{"compound": "Sn at the Rh Σ11 (113) symmetric tilt GB with [1-10] tilt axis (fcc)", "system": "most open Rh substitutional site, solute coverage 1/0.84 nm⁻²", "method": "r2SCAN", "remark": "this method missed its lab check", "segregation energy from substitutional solution in bulk rhodium (negative when the solute is bound) [eV]": -0.29}
{"compound": "interfacial Co in the Rh(111)/N-TiN(111) coincidence interface (N-terminated TiN)", "system": "1 solute per 1.00 nm², 16:13 surface unit cell match, twist angle 13.9°, TiN strain -0.4% and -0.4%", "method": "RPBE", "remark": "not checked against measurements; an idealized interface, with no sites tried inside the TiN", "energy change on moving the solute from a substitutional site in bulk Rh to the most stable segregation site [eV]": -0.28}
{"compound": "P at the Rh(111)/α-quartz SiO2(0001) coincidence interface with O-terminated SiO2", "system": "substitution at the most compressed Rh site, coverage one solute per 0.81 nm², 13 and 4 surface cells matched, relative rotation 13.9°, SiO2 strained -1.5% and -1.5%", "method": "r2SCAN", "remark": "not checked against measurements; an idealized interface, with no sites tried inside the SiO2; a lower, rearranged form isn't counted", "segregation energy from substitutional solution in bulk rhodium (negative when the solute is bound) [eV]": -0.74}